Formula  Space group  Case  Method  Remark  Result  measured
ferroelectric sodium nitrite  -  (0 1 0) slab, 13.5-Å-thick slab  MS2  doubtful: it includes the strain energy of another functional's geometry  surface energy γ 0.40 J m-2  -
tetragonal LaFe2Ge2  I4/mmm  -  DFT (PBE)  -  average DOS within approximately ±0.2 eV of the Fermi level 0.852 states/eV per atom  -
cubic Li4Zn3CdP4  P-43m  -  DFT (PBE)  -  ΔHf -0.54 eV atom⁻¹  -
rhombohedral MgFeO2  R-3m  -  MACE-MPA-0 (machine-learned potential)  -  average volume per atom 10.3 Å3/atom  -
monoclinic zirconium triselenide  P2_1/m  neutral v_Se (site 2 of 3), supercell of 32 atoms  PBE+D3(BJ)  -  average DOS within approximately ±0.4 eV of the Fermi level 0.115 states/eV per atom  -
InGa3B2P6  P3m1  -  DFT (PBEsol)  -  a 3.654 Å; c 18.56 Å  -
B4 magnesium selenide  -  (11-20) slab, 10.6-Å-thick slab  DFT (r2SCAN)  -  electron affinity χ 3.02 eV  -
orthorhombic La4N2S3  Pnnm  (1 0 0) slab, 10.2-Å-thick slab  r²SCAN+D3(BJ)  -  surface energy γ 1.18 J m-2  -
monoclinic PbSb2O3S3  Cm  -  HSE06@PBE  -  calculated largest gap near EF 2.807 eV; calculated energy separation between the highest filled and lowest empty states 2.807 eV  -
trigonal VMoN2  P-3m1  -  DFT (PBE)  -  average volume per atom 9.4 Å3/atom  -
monoclinic FeNi2  P2/m  (0 0 1) slab, 12.1-Å-thick slab  DFT (r2SCAN)  doubtful: it includes the strain energy of another functional's geometry  surface energy γ 2.30 J m-2  -
4H-Ag  P63/mmc  (0001) surface, 7.1 Å film  DFT (PBEsol)  -  work function 4.57 eV  Ag (Fm-3m): work function 4.64 eV
half-Heusler TaCoSb  -  (1 1 0) slab, 4.2-Å-thick slab  DFT (PBE)  -  average DOS within approximately ±0.2 eV of the Fermi level 0.655 states/eV per atom; electron spin polarization in an energy window around EF 6.81 %; maximum spin magnetic moment on a single atom 0.393 μ_B  -
trigonal AlB2P2Sb  P3m1  -  DFT (PBE)  -  a 3.618 Å; c 9.010 Å; density 3.777 g/cm^3; average nearest-neighbor distance 2.136 Å; closest atom–atom distance 1.968 Å  -
hexagonal Mn2IrCoGe2  P-6m2  (11-20) slab, 4.1-Å-thick slab  DFT (PBEsol)  -  surface energy γ 1.72 J m-2  -
anti-CdI2-type tantalum hemicarbide  -  neutral v_C, 27-atom cell, Ta-rich growth conditions  DFT (PBEsol)  -  E_form 1.14 eV  -